First-principles data

When an O vacancy with added NH near the interface of nitrided SiO2 on the polar faces of 4H-SiC (d = 0.9 Å into nitrided a-SiO2, interface 1 (4H-SiC Si face, (0001))) is calculated with TASK (remark: one site in one model; shallow levels aren't counted; the passivant doesn't stay bonded at the defect; includes a wider rearrangement of the stack; its rebonding leaves an atom further out short of a bond), the favored charge state with the Fermi energy at the 4H-SiC VBM is 2 e and the equilibrium charge state at EF = EC in 4H-SiC is -2 e.